Simulation summary

r2SCAN gives a (111)-oriented surface of Ti-Ir-Ga compound Ti6Ir7Ga16 (Fm-3m) a surface energy of 1.43 J/m². PBEsol predicts that the (111) surface of V3Si2 (P4/mbm) has a work function of 4.56 eV. r²SCAN+rVV10 predicts that the bismuth indium sulfide BiInS2 (R-3m) has a magnetic moment of 0.00 μB per atom. r²SCAN+rVV10 predicts that Zn3Al2Te6 (R3) has a shear modulus of 22 GPa and a Young's modulus of 55 GPa.